First-principles data

With PET-MAD-S 1.6 (machine-learned potential), we obtain for tetragonal ordered Hf₀.₅Zr₀.₅C [P4/mmm, tetragonal] (-3.6% axial strain in the [001] direction) an energy relative to the unstrained cell of 25.65 meV/atom and a uniaxial stress, positive in tension of -18.74 GPa.
Calculations on orthorhombic Co₂NiSi₆ [Immm, orthorhombic] (+0.5% axial strain in the [001] direction) with MACE-MPA-0 (machine-learned potential) yield an energy relative to the unstrained cell of 0.208 meV/atom and a uniaxial stress, positive in tension of 0.996 GPa.
Calculations on BaPbO3 [Imma] (+2.4% biaxial strain in the (001) plane, other dimensions held) with PET-OMat-S (machine-learned potential) yield an energy relative to the unstrained cell of 11.87 meV/atom and a mean in-plane stress, positive in tension of 4.526 GPa.
With DFT (PBEsol), we obtain for orthorhombic PtCu₃Al₈ [C222, orthorhombic] (-2% equibiaxial strain in (100)) (remark: doubtful) an energy relative to the unstrained cell of 8.722 meV/atom.
Calculations on monoclinic Co₃Al₅ [Pm, monoclinic] (+1% equibiaxial strain in (001)) with PET-OMat-S (machine-learned potential) yield an energy relative to the unstrained cell of 2.245 meV/atom and a mean in-plane stress, positive in tension of 2.704 GPa.
Calculations on skutterudite CoP₃ (-0.75% equibiaxial strain in (111)) with DFT (PBE) yield an energy relative to the unstrained cell of 1.992 meV/atom and a mean in-plane stress, positive in tension of -2.685 GPa.
With MACE-MPA-0 (machine-learned potential), we obtain for Mg2VO4 [Fd-3m] (+1.2% shear strain between [001] and [110]) an energy relative to the unstrained cell of 0.429 meV/atom and a shear stress of 1.048 GPa.
With SevenNet-0 (machine-learned potential), we obtain for a sheet of CdCl2 (+1.6% biaxial strain in its plane) an energy relative to the unstrained cell of 2.525 meV/atom and a mean in-plane stress, positive in tension of 0.551 N/m.